Simulation summary

| Compound | Space group | System | Theory | DOS within ~0.2 eV of EF [states/eV per atom] |
|---|---|---|---|---|
| Ge2Si | P63/mmc | on the lattice of Ni2Si | DFT-r2SCAN | 0.352 |
| ZrCu₆Al | P4/mmm, no. 123 | - | MGGAC | 0.515 |